| Compound | Space group | Theory | Remark | Result |
|---|---|---|---|---|
| Al7P3As4 | Cm, monoclinic | GFN1-xTB (tight binding) | - | G_Hill 32.77 GPa; VRH-averaged elastic modulus E 84.85 GPa; polycrystalline Poisson's ratio ν (Hill average) 0.295; Vickers hardness (empirical model) 4.949 GPa |
| Pt2B | Fddd | PET-MAD-S 1.6 (machine-learned potential) | - | G_Hill 43.35 GPa; VRH-averaged elastic modulus E 121.9 GPa; polycrystalline Poisson's ratio ν (Hill average) 0.406; longitudinal wave speed c_L in a polycrystal 4.024 km s⁻¹; S-wave velocity of the polycrystalline material 1.605 km s⁻¹; Θ_D (elastic) 229.1 K |
| ordered In0.75Ga0.25Se0.75S0.25 | Pm, monoclinic | rVV10 | - | G_Hill 14.92 GPa; VRH-averaged elastic modulus E 38.14 GPa; polycrystalline Poisson's ratio ν (Hill average) 0.278 |
| Mn2IrN | P-6m2, hexagonal | MACE-MPA-0 (machine-learned potential) | - | G_Hill 158.7 GPa; VRH-averaged elastic modulus E 398.5 GPa; single-crystal elastic constant C11 450.1 GPa; single-crystal elastic constant C12 140.5 GPa; single-crystal elastic constant C13 159.1 GPa; single-crystal elastic constant C33 673.5 GPa |
| BeAg2SiSe4 | I-4 | PET-OMat-S (machine-learned potential) | - | G_Hill 19.93 GPa; VRH-averaged elastic modulus E 53.44 GPa; single-crystal elastic constant C11 80.69 GPa; single-crystal elastic constant C12 48.40 GPa; single-crystal elastic constant C13 45.83 GPa; single-crystal elastic constant C33 66.00 GPa |
| Ba3As2Bi | P-62m | PET-OMAD-S (machine-learned potential) | - | G_Hill 14.18 GPa; VRH-averaged elastic modulus E 36.80 GPa; single-crystal elastic constant C11 49.10 GPa; single-crystal elastic constant C12 25.69 GPa; single-crystal elastic constant C13 18.58 GPa; single-crystal elastic constant C33 49.79 GPa |
| KMnCl3 | P4/mbm | PET-OMat-S (machine-learned potential) | not the ground state | G_Hill 14.48 GPa; VRH-averaged elastic modulus E 37.78 GPa; single-crystal elastic constant C11 46.47 GPa; single-crystal elastic constant C12 20.37 GPa; single-crystal elastic constant C13 25.94 GPa; single-crystal elastic constant C33 55.26 GPa |
| La2Pd6In | P-3m1, trigonal | PET-MAD-S 1.6 (machine-learned potential) | - | G_Hill 26.41 GPa; VRH-averaged elastic modulus E 72.74 GPa; single-crystal elastic constant C11 151.0 GPa; single-crystal elastic constant C12 70.14 GPa; single-crystal elastic constant C13 81.48 GPa; single-crystal elastic constant C33 121.8 GPa |
| ordered Cd0.3Hg0.1Zn0.6S | Pm, monoclinic | Stillinger-Weber (force field) | - | G_Hill 34.04 GPa; VRH-averaged elastic modulus E 89.81 GPa; highest Γ-point phonon frequency of the simulation cell 454.0 cm^-1; mixing energy relative to Hg2Zn3S5 and Cd2Zn3S5 in the R3m structure 0.090 meV/atom; polycrystalline Poisson's ratio ν (Hill average) 0.319; longitudinal wave speed c_L in a polycrystal 5.176 km s⁻¹ |
| Ti2Pt3 | Cmcm, orthorhombic | PET-MAD-S 1.6 (machine-learned potential) | - | G_Hill 50.73 GPa; VRH-averaged elastic modulus E 138.5 GPa; polycrystalline Poisson's ratio ν (Hill average) 0.365; longitudinal wave speed c_L in a polycrystal 4.067 km s⁻¹; S-wave velocity of the polycrystalline material 1.877 km s⁻¹; Θ_D (elastic) 251.4 K |
| Mn6BSiGe | P-6, hexagonal | MACE-MPA-0 (machine-learned potential) | - | G_Hill 87.24 GPa; VRH-averaged elastic modulus E 215.5 GPa; highest Γ-point phonon frequency of the simulation cell 624.8 cm^-1; mixing energy relative to Mn6BGe2 and Mn6BSi2 in the P-62m structure -1.092 meV/atom; polycrystalline Poisson's ratio ν (Hill average) 0.235; longitudinal wave speed c_L in a polycrystal 5.911 km s⁻¹ |
| RbScF2Cl2 | P4/mmm | LDA | - | G_Hill 27.12 GPa; VRH-averaged elastic modulus E 69.56 GPa; single-crystal elastic constant C11 151.3 GPa; single-crystal elastic constant C12 16.20 GPa; single-crystal elastic constant C13 19.14 GPa; single-crystal elastic constant C33 84.42 GPa |
| MgBePo2 | P-4m2, tetragonal | HSE06 | - | G_Hill 18.38 GPa; VRH-averaged elastic modulus E 47.88 GPa; polycrystalline Poisson's ratio ν (Hill average) 0.302; longitudinal wave speed c_L in a polycrystal 3.251 km s⁻¹; S-wave velocity of the polycrystalline material 1.730 km s⁻¹; Θ_D (elastic) 184.2 K |
| Pt7Cu4 | P-1, triclinic | MEAM (force field) | - | G_Hill 50.28 GPa; VRH-averaged elastic modulus E 139.9 GPa; polycrystalline Poisson's ratio ν (Hill average) 0.392; longitudinal wave speed c_L in a polycrystal 4.029 km s⁻¹; S-wave velocity of the polycrystalline material 1.702 km s⁻¹; Θ_D (elastic) 237.2 K |
| Sc5TiAs6 | C2/m, monoclinic | MACE-MPA-0 (machine-learned potential) | - | G_Hill 58.84 GPa; VRH-averaged elastic modulus E 143.6 GPa; polycrystalline Poisson's ratio ν (Hill average) 0.221; longitudinal wave speed c_L in a polycrystal 5.728 km s⁻¹; S-wave velocity of the polycrystalline material 3.430 km s⁻¹; Θ_D (elastic) 416.4 K |
| PbHgSn2Se4 | Cccm, orthorhombic | PET-OMAD-S (machine-learned potential) | - | G_Hill 16.69 GPa; VRH-averaged elastic modulus E 45.62 GPa; highest Γ-point phonon frequency of the simulation cell 148.0 cm^-1; polycrystalline Poisson's ratio ν (Hill average) 0.367; longitudinal wave speed c_L in a polycrystal 3.207 km s⁻¹; S-wave velocity of the polycrystalline material 1.472 km s⁻¹ |